At the r²SCAN level, AuBrRb2 (space group Cmcm) shows an E_form of -1.2 eV/atom.